Formula  Case  Theory  Remark  Perpendicular height of hafnium measured from the outermost atoms of the clean surface [angstrom]  off-site displacement of Hf [angstrom]  Nearest-neighbor Hf–Ni distance [angstrom]  net Bader charge of Hf [e]  Maximum displacement of the host atoms [angstrom]
Hf in place of one Si atom 3.1 Å below the Ni-terminated δ-Ni2Si(100) surface  axes b < a < c  rev-vdW-DF2  metastable, as a structure with a displaced host atom lies lower  -2.89  0.18  2.42  1.35  0.34